Calculations on FeGa₂O₄ (Imma) with r²SCAN+U yield a crystal density of 5.90 g/cm3.
With DFT-r2SCAN, we obtain for Ba₁₀Ni₅O₁₇ (Immm) a crystal density of 6.28 g/cm3, an energy above the lowest-energy combination of other phases of 30 meV atom⁻¹, a cohesive energy Ec of 5.09 eV/atom and a DOS(EF) of 0.06 per eV per atom.
With DFT-r2SCAN, we obtain for U₄Co₄ZnAl (P4/m) a crystal density of 12.41 g/cm3, an energy above the lowest-energy combination of other phases of 120 meV atom⁻¹, a cohesive energy Ec of 4.67 eV/atom and a DOS(EF) of 1.00 per eV per atom.
With r²SCAN+rVV10, we obtain for GeTeSe (P21/m) a crystal density of 5.95 g/cm3, a cohesive energy Ec of 3.13 eV/atom and a DOS(EF) of 0.434 per eV per atom. In experiments on GeTeSe (β), the density is 5.2 g/cm³ (after shock compression).